Calculated properties

According to MS2, Rb2AsPSe6 (space group Imm2) (remark: doubtful: the cell and its end members may not have kept one structure) has an alloy formation enthalpy from the Immm parent compounds RbPSe3 and RbAsSe3 of 0.818 meV/atom.